{"compound": "gas-phase dissociative ionization e⁻ + TaCl4(NMe2) → TaCl4 + NMe2⁺ + 2 e⁻", "method": "ωB97M-V//ωB97X-D3(BJ)", "remark": "not checked against measurements; a ground state's spin is unsure; the ion is taken intact, though it has a lower isomer", "reaction threshold energy from thermochemistry at 0 K [eV]": 11.96}
{"compound": "bare Cu(111) versus amorphous HfO2 with 6.7 OH per nm²", "system": "initial uptake of HfI4 after the inhibitor trimethoxy(propyl)silane (100 Pa; a full layer wherever it stays), precursor at 10 Pa", "method": "transition-state theory on optB88-vdW//r²SCAN+rVV10 (no better than guessing on published processes)", "remark": "r2SCAN+rVV10 missed its lab check on sticking probabilities; first steps on ideal surfaces, not a film's selectivity; one patch of a glass that a learned potential made; this approach missed its lab check on selectivity", "log10 of the uptake rate ratio of Cu(111) to HfO₂ at 150 °C": 10.8}
{"compound": "amorphous InGaZnO4 of low density (5.53 g/cm³)", "system": "In atom (bonded to 5 O; 3.31 Å from the defect) at interstitial H (charge -1; as a hydroxyl; nearest metals Zn at 2.4 Å, Zn at 2.6 Å, In at 2.8 Å, Zn at 3.2 Å and In at 3.3 Å)", "method": "LAK on r²SCAN geometries", "remark": "such values missed their lab check, which had only other elements; a learned potential made the glass; metals trap two of the electrons, and in HSE06 such forms are almost never as stable as charge +1", "¹¹⁵In NQCC (C_Q) [MHz]": -168}
{"compound": "trigonal Te", "space_group": "P3121", "system": "F on Te's site", "method": "r²SCAN+rVV10 with HSE06 band edges", "remark": "an unsure finite-size correction; a charge may not be stable; this method missed its lab check on levels", "zero-phonon line for electron capture in charge state 0 [eV]": 0.35, "dFC (electron capture, initial charge state 0) [eV]": 0.20, "mean phonon energy ħω for electron capture at q = 0 [meV]": 10, "lower bound on the Huang–Rhys factor S for electron capture in charge state 0": 19.8, "classical energy barrier to non-radiative electron capture by the defect in charge state 0 [eV]": 0.03}
{"compound": "β-silicon nitride", "system": "P_Si–Va_Si pair, charge -3, Cs symmetry, local vibrational mode: the 2nd highest of 3 found about its light atoms, mostly of atoms other than the defect's P, in a phonon gap", "method": "RPBE at r²SCAN's lattice", "remark": "its lab check passed, but had no case like this; further local modes may be missing", "harmonic vibrational frequency [cm-1]": 787}
{"compound": "single Mo adatom on 1 ML pseudomorphic Pt/W(110)", "method": "r²SCAN+rVV10", "remark": "this method missed its lab check on metal adatoms; functionals disagree on its spin; the added element's arrangement is assumed", "adsorption energy relative to the free atom (negative = bound) [eV]": -3.335}
{"compound": "gaseous Hf(C6H10NO2)2(OtBu)2 (C6H10NO2 has SMILES CC([O-])=CC(=O)N(C)C)", "system": "from the crystal with space group C2/c, 2 formula units per primitive cell, hypothetical packing copied from the Ti analogue", "method": "rev-vdW-DF2", "permanent dipole moment [D]": 8.87, "average length of the Hf–O bonds [Å]": 2.076}
{"compound": "Cl-terminated Si(001)-(2×1) stepped surface whose SB step edges are rebonded", "system": "reaction GeH4(g) + Cl* → GeH3* + HCl(g) (exchange with a surface group; the two bonds swap partners) at a surface Si atom that is rebonded to a step, 4.73 nm² simulation cell", "method": "r²SCAN+rVV10", "ΔE_ZPE of the intrinsic activation barrier (adsorbed state → TS) [eV]": -0.08, "ZPE correction to the apparent activation barrier, measured from the separated reactants [eV]": -0.04, "zero-point correction to E_ads before reaction [eV]": 0.04, "ΔZPE of reaction (separated reactants → separated products) [eV]": -0.02}